DFT results

Calculations on a B dopant on a C site in 4H-SiC (4H polytype, charge +1, spin 1, on the quasi-cubic site of C, about Cs symmetry, nucleus: C with 4 Si at 1.88 to 1.90 Å, 3.09 Å from the atom with the most spin, mean of 4 alike) with r2SCAN on HSE06 geometries (remark: the ground state is unsure; in a test radical the isotropic part was over 25% off the all-electron value) yield a ¹³C isotropic hyperfine parameter a_iso of 7.25 MHz and an anisotropic ¹³C HFC A_aniso (A∥ = A_iso + 2A_aniso) of 3.28 MHz. Calculations on an ordered monolayer of the alkene C6H12 (Si-H* + R-CH=CH2 → Si-CH2CH2R*, R = butyl) on Si(111) with a full monolayer of atomic H in atop positions (5.21 × 10¹⁴ molecules/cm², 2 per cell) with rev-vdW-DF2 (remark: this kind of calculation missed its lab check; such changes were mostly too negative) yield a work function shift ΔΦ on coating (vacuum-level step, excluding band bending) of -0.90 eV. With r2SCAN+rVV10, we obtain for one CO molecule in a-SiBCN containing 8 at.% H (Si28B24N54C8H10 cell) (at the limiting constriction of one cell, ringed by 8 Si, 3 B and 11 N atoms, centre 2 Å from the nearest atom of the unperturbed matrix, nearest contact O–H at 2.20 Å) (remark: not checked against measurements; the glass is a bond-switching model; for the intact gas, which may also react with the glass; counted from a lower form of the glass) a bottleneck energy of the easiest diffusion path through the glass, relative to the most stable site of 1.66 eV. With r2SCAN+rVV10//rev-vdW-DF2, we obtain for acac adsorbed on Cu(111) (acac: acetylacetonate) (remark: the same calculation in rev-vdW-DF2 missed its lab check) an E_f [CH4(g)/H2O(g)/H2(g) reference] of 5.29 eV. With r2SCAN+rVV10, we obtain for a surface Ga atom (bonded to 3 O, and to Cl of the adsorbate; 1.1 Å below the adsorbate-free surface's top heavy atom) beside reacted MoO2Cl2 (split into ClMoO2 (on O) and Cl (on Ga)) on OH-terminated amorphous InGaZnO4 (6.9 OH nm⁻²) (adsorbed at a surface density of 0.86 × 10¹⁴ per cm²) (remark: one small patch, and a learned potential made the glass; the surface is metastable, as it has a lower form; other products may be lower) a length of the shortest gallium–oxygen bond of 1.82 Å, a maximum Ga–O bond length of 1.90 Å and a bond length between surface Ga and adsorbate Cl of 2.18 Å. Calculations on the reaction Zr* + 4 F* + 3 HCl(g) → ZrFCl3(g) + 3 HF(g) at the added Zr atom (originally bonded to 6 F) on β-ZrF4(100) plus one ZrF4 formula unit (in-plane supercell area: 1.54 nm2) with rev-vdW-DF2//r2SCAN+rVV10 (remark: r2SCAN+rVV10 missed its lab check on which materials etch) yield a ΔE_rxn per atom removed (overall reaction) of 2.01 eV. Calculations on N on Ga's site in wurtzite GaN (P63mc) (net spin 0 μB at charge 0 and 1 μB at charge -1, in a metastable form at charge 0) with DD-r2SCAN yield a (0/-) thermodynamic transition level above the valence band edge of 2.34 eV and a (0/-) thermodynamic transition level below the conduction band edge of 1.35 eV. With DFT-r2SCAN, we obtain for Si3Ge (P-4m2) with Ga on 2.08% of the Ge sites (2.5×10²⁰ cm⁻³) (ordered alloy, periodic array of neutral dopants, at the undoped r2SCAN lattice, site symmetry -42m) (remark: not checked against measurements) a mean Ga nearest-neighbour bond length of 2.382 Å, a Ga displacement from the substitutional site of 0.00 Å and a mean nearest-neighbour distance at the substitution site in the pristine host of 2.396 Å. Calculations on gaseous TiCl2(NMe2) (name: dichloro(dimethylamido)titanium) with PBE0-D3(BJ)//ωB97X-D3(BJ) (remark: not checked against measurements) yield an IE_v of 7.77 eV, an AIE of 7.61 eV, an EA (vertical) of 0.78 eV, an adiabatic electron affinity Eea of 1.15 eV and an anion vertical detachment energy of 1.53 eV. Calculations on polar orthorhombic (Pca21) ZrO2 with Ce on 6.25% of the cation sites ((111)-oriented film at -1% epitaxial strain, biaxial, one Zr30Ce2O64 special quasirandom structure, uniform switching in which polar layers become spacers and vice versa) with DFT-PBEsol (remark: the same calculation in r2SCAN+rVV10 missed its lab check; real films switch at far lower fields) yield an intrinsic coercive field for forward switching, from the steepest slope of the energy path of 8.1 MV/cm and a backward intrinsic coercive field (maximum-slope estimate from the switching path) of 8.3 MV/cm. Calculations on wurtzite AlN ((0001) film at -1% biaxial strain, uniform polarization reversal through the layered hexagonal structure) with r2SCAN+rVV10 yield a half of the polarisation reversal 2P_s along the c-axis of 139.8 μC/cm², a mean distance moved by the anions relative to the cations of 1.210 Å and a path-averaged effective charge of an anion of -2.95 e. With DFT-r2SCAN, we obtain for a free-standing 1.16 nm thick (100) film of Ta (Im-3m) (7 atomic layers, 300 K, current along [001]) (remark: not checked against measurements) a ballistic conductance divided by width (Gb/W) of 15.2 G₀/nm, a Sharvin conductance per unit area of 1.02 ×10¹⁵ S/m², a ballistic G/A as a fraction of the bulk value of 0.579 and a relative conductivity σ/σ_bulk (constant-τ approximation, same τ for both) of 0.467. With DFT-PBEsol, we obtain for scandium-doped wurtzite GaN (50% of cation sites) ((0001) layer under equibiaxial strain of -1%, one Ga24Sc24N48 special quasi-random cell, domain-wall-free polarity inversion through the h-BN-like layered structure) a half of the polarisation reversal 2P_s along the c-axis of 108.5 μC/cm². Calculations on a suspended (110)-oriented film, 0.68 nm in thickness, of molybdenum silicide (MoSi2) (No. 139) (3 layers of atoms, upper face decorated with ordered nitrogen adatoms (5.6 nm⁻²), J ∥ [1-1-1], T = 300 K) with DFT-r2SCAN (remark: not checked against measurements) yield a ballistic conductance divided by width (Gb/W) of 3.80 G₀/nm, a Sharvin conductance per unit area of 0.433 ×10¹⁵ S/m², a ballistic G/A as a fraction of the bulk value of 3.20, a relative conductivity σ/σ_bulk (constant-τ approximation, same τ for both) of 1.98 and a ballistic conductance relative to the clean film along the same crystal direction of 0.764. With r2SCAN+rVV10, we obtain for the reaction Mg(NMe3)* + NMe3(g) → Mg(NMe3)2* at a top Mg atom (originally bonded to 5 Cl) on (10-14) facet of MgCl2 (in-plane supercell area: 1.56 nm2) (remark: not checked against measurements; a state may be metastable) a reaction energy of ligand uptake of -0.21 eV. With r2SCAN+rVV10, we obtain for cubic rocksalt (B1) AlN with 41.7% scandium substitution on the cation sublattice (stress-free, Al28Sc20N48 SQS supercell, one configuration) a cell length a of 4.253 Å. Calculations on wurtzite GaN alloyed with Ca and Ge at 8.33% and 8.33% of the cation sites, respectively (zero stress, single Ga40Ca4Ge4N48 SQS, lowest-energy unconstrained switching path found, 48 f.u. reversed) with DFT (LDA) (remark: not checked against measurements) yield an energy barrier for polarization reversal of 94.4 meV per formula unit. Calculations on a silicon–oxygen divacancy (V_Si–V_O) in hafnon (HfSiO4) (charge -1, spin 1/2, about C1 symmetry, nucleus: Hf with 8 O at 1.92 to 2.37 Å, 4.48 Å from the atom with the most spin) with PBEsol on HSE06 geometries (remark: this charge is never the stable one) yield a N↑ − N↓ in the atom's Voronoi cell of 0.005 electrons. With RPBE//rev-vdW-DF2, we obtain for CH3C(CH2)N adsorbed on Co(0001) (remark: the same calculation in rev-vdW-DF2 missed its lab check) an E_f [CH4(g)/NH3(g)/H2(g) reference] of 3.85 eV. Calculations on a regular Ga-O bond near the interface of amorphous Al2O3 on β-Ga2O3(-201) (1.8 Å into the β-Ga2O3 from interface 1, total charge 0, reaction: Ga-O + H2 → Ga-H + H-O) with RPBE + transition-state theory with a kT/h prefactor (remark: one path at one site in one model; an end point may not be fully relaxed; the reactants have a lower arrangement; not checked against measurements) yield a log10 of the forward rate constant (s⁻¹) from the ZPE-corrected barrier at 125 °C of -1.5 and a log10 of the forward rate constant (s⁻¹) from the ZPE-corrected barrier at 400 °C of 4.6. Calculations on Zn-doped tetragonal (P42/nmc) ZrO2 with Zn on 9.38% of cation sites and compensating vacancies on 4.69% of O sites (stress-free, Zr29Zn3O61 SQS supercell, one configuration) with DFT-r2SCAN (remark: not checked against measurements; the tetragonal cell is distorted, and is tetragonal only on average) yield a min(apc, bpc, cpc) of 5.111 Å, an intermediate pseudocubic lattice constant of 5.129 Å and a longest cell edge in the pseudocubic setting of 5.150 Å. Calculations on the etch step (*N)2(*NH)SiF + H2(g) → (*N)2SiHF···*NH2 (H2 adding across the Si-N back bond (to *NH)) on β-Si3N4(0001) surface with 6.0 NH2 and 6.0 NH groups per nm² (in-plane supercell area: 1.50 nm2) with transition-state theory on rev-vdW-DF2//r2SCAN+rVV10 (remark: r2SCAN+rVV10 missed its lab check on barriers) yield a log10(rate/s⁻¹) per free site, from the gas at 1 Torr and 25 °C of -40.7, a log10(rate/s⁻¹) per free site, from the gas at 1 Torr and 250 °C of -21.6 and a log10(rate/s⁻¹) per free site, from the gas at 1 Torr and 600 °C of -11.5. Calculations on the dissociation of adsorbed BO into adsorbed B and O on Ni/Si-terminated NiSi(111) with optB88-vdW//rev-vdW-DF2 (remark: not checked against measurements) yield a reaction energy for separately adsorbed reactants and products of 0.00 eV. Calculations on NH3(a) + O(a) → NH2(a) + OH(a) on CsCl-type RuSi(110) (Ru/Si-terminated) with rev-vdW-DF2 (remark: this method missed its lab check) yield an activation energy relative to the separately adsorbed reactants of 0.85 eV.